DFT results

Formula, Space group, Theory, Remark, Result, experiment
GaMg3N, "Pm-3m, No. 221", r2SCAN meta-GGA, -, mean atomic volume 15.4 A^3/atom, -
PuHBr4, P-1, r2SCAN+rVV10 shifted to the HSE06 gap, -, "principal refractive index at 589 nm (axis inclined 21° to c) 1.79; refractive index for 589 nm light polarised at an angle of 46° to the a-axis 1.84; n (λ = 589 nm, E at 46° to b) 1.97", -
Cr2CN, Pmm2, r2SCAN meta-GGA, -, modulus of elasticity in shear 273 GPa; Young's modulus (Y) 644 GPa; Poisson's ratio (μ) 0.18; ρ 6.69 g/cm³; modulus of hydrostatic compression 331 GPa; universal elastic anisotropy (AU) 0.12, -
Rh2TiGe, I4/mmm, r2SCAN meta-GGA, -, avg. Bader charge (Rh) -0.75 e; avg. Bader charge (Ti) 1.49 e; avg. Bader charge (Ge) 0.00 e, -
Ba3Mg2Zn4, C2/m, r2SCAN meta-GGA, -, bulk modulus B 26 GPa, -
Au5Pd5Y2, "C2/m, No. 12", r2SCAN meta-GGA, -, yttrium 4d occupation number per atom 2.1; barycentre of the filled part of the Y 4d band referenced to the Fermi energy -3.52 eV; palladium 4d occupation number per atom 9.4; barycentre of the filled part of the Pd 4d band referenced to the Fermi energy -2.59 eV; gold 5d occupation number per atom 9.7; barycentre of the filled part of the Au 5d band referenced to the Fermi energy -4.76 eV, -
KCuC2, P42/mmc, r2SCAN meta-GGA, -, smallest carbon–carbon separation d_min 1.25 Å; Cu–C nearest-neighbor distance 1.82 Å; K–C nearest-neighbor distance 3.15 Å, -
HfNb2Zn6, "R-3m, No. 166", r2SCAN meta-GGA, -, unscreened intraband plasma energy 2.91 eV; minimum unscreened plasma energy over polarizations 2.27 eV; energy of the lowest-lying plasmon 16.41 eV; solar absorptance of an opaque sample 47 %; visible light transmittance of a 10 nm film 23 %; hyperbolic window width 0.00 eV, -
Cr2MgS8V2, "Imm2, No. 44", r2SCAN meta-GGA, -, chromium 3d occupation number per atom 4.7; Cr 3d-band center vs. VBM (occupied states) -2.38 eV; vanadium 3d occupation number per atom 3.6; V 3d-band center vs. VBM (occupied states) -2.58 eV; sulfur 3p occupation number per atom 4.7; S 3p-band center vs. VBM (occupied states) -3.10 eV, -
CaFe3Si2O8(OH), P21/c, r2SCAN+U, -, magnetic transition temperature (MFA) 318 K; θCW -0.38 K; magnon energy bandwidth 55 meV; maximum magnon propagation speed 3.8 km s⁻¹, CaFe3Si2O8(OH) (ilvaite): Curie-Weiss temperature -300 K
Ba2TeS, P63/mmc, r2SCAN+rVV10, -, conduction-band effective mass 0.53 m₀, -
Ag2AsS2, "C2/m, No. 12", r2SCAN meta-GGA, -, Ag-4d N(EF) per eV per Ag atom 0.048; As-4s N(EF) per eV per As atom 0.023; As-4p N(EF) per eV per As atom 0.27; S-3p N(EF) per eV per S atom 0.11, -
Ag2Y13, "P-1, No. 2", r2SCAN meta-GGA, -, number of electrons outside the atoms per formula unit 0.12, -
InIr2Sr2, "Immm, No. 71", r2SCAN meta-GGA, -, iridium 5d occupation number per atom 8.4; barycentre of the filled part of the Ir 5d band referenced to the Fermi energy -2.09 eV; indium 5s occupation number per atom 1.4; barycentre of the filled part of the In 5s band referenced to the Fermi energy -5.85 eV; indium 5p occupation number per atom 2.3; barycentre of the filled part of the In 5p band referenced to the Fermi energy -2.56 eV, -
Ti4Mo2C3P3, C2/c, r2SCAN meta-GGA, -, elastic modulus c11 367 GPa; elastic modulus c12 114 GPa; elastic modulus c13 149 GPa; elastic modulus c22 363 GPa; elastic modulus c23 150 GPa; elastic modulus c33 387 GPa, -
antiperovskite InLa3O, -, r2SCAN+rVV10, -, "ε″ (interband, 3 eV) 6.3; ε″ (interband, 5 eV) 6.6", -
CrPd2Pt8, "C2/m, No. 12", r2SCAN meta-GGA, -, chromium 3d occupation number per atom 4.8; barycentre of the filled part of the Cr 3d band referenced to the Fermi energy -2.26 eV; palladium 4d occupation number per atom 9.3; barycentre of the filled part of the Pd 4d band referenced to the Fermi energy -2.77 eV; platinum 5d occupation number per atom 8.9; barycentre of the filled part of the Pt 5d band referenced to the Fermi energy -3.45 eV, -
Co4NiGa5, P4/mmm, r2SCAN meta-GGA, -, plasma energy 4.06 eV; root mean square (RMS) electron velocity on the Fermi surface 4.57 ×10⁵ m/s; ρ0λ product 15.0 ×10⁻¹⁶ Ω m²; minimum plasma frequency 4.04 eV; maximum plasma frequency 4.09 eV; ρ × λ (best axis) 14.9 ×10⁻¹⁶ Ω m², -
Co2FeSe4, "C2/m, No. 12", r2SCAN meta-GGA, -, product of resistivity and electron mean free path along the least favourable axis 94.1 ×10⁻¹⁶ Ω m², -
MoPdTi3, "Cmcm, No. 63", r2SCAN meta-GGA, -, avg. Bader charge (Ti) 0.94 e; avg. Bader charge (Mo) -1.13 e; avg. Bader charge (Pd) -1.70 e, -
GdIn2Ni, "Cmcm, No. 63", r2SCAN meta-GGA, -, elastic modulus c11 136 GPa; elastic modulus c12 58.4 GPa; elastic modulus c13 83.6 GPa; elastic modulus c22 119 GPa; elastic modulus c23 57.3 GPa; elastic modulus c33 125 GPa, -
Sc6CoRh2, Fmmm, r2SCAN meta-GGA, "metallic, and in good metals electrons carry most of the heat", Pugh ratio (K/G) 1.87; longitudinal elastic wave velocity (vl) 4.97 km s⁻¹; transverse sound velocity 2.78 km s⁻¹; Debye-averaged speed of sound 3.09 km s⁻¹; Debye temperature θD 342 K; theoretical minimum κL 0.81 W m-1 K-1, -
BaCuO8S2, "P-1, No. 2", r2SCAN meta-GGA, -, modulus of elasticity in shear 30.5 GPa; Young's modulus (Y) 77.5 GPa; Poisson's ratio (μ) 0.27; ρ 4.26 g/cm³; modulus of hydrostatic compression 51.2 GPa; universal elastic anisotropy (AU) 1.2, -
BiCs3O6Sb2, "P-3m1, No. 164", r2SCAN + SOC, -, valence-band spin splitting 0.00 meV; VB spin-splitting coefficient α 0.00 eV Å; conduction-band spin splitting 0.00 meV; spin-splitting strength α in the conduction band 0.00 eV Å, -